{"formula": "Li2SbNbO6", "sg": "R-3, rhombohedral", "xc": "PET-OMAD-S (machine-learned potential)", "Hill-averaged shear modulus GH [GPa]": 85.58, "aggregate Young's modulus Y (VRH) [GPa]": 213.4, "elastic stiffness coefficient c11 [GPa]": 252.2, "elastic stiffness coefficient c12 [GPa]": 50.50, "elastic stiffness coefficient c13 [GPa]": 104.1, "elastic stiffness coefficient c33 [GPa]": 247.8}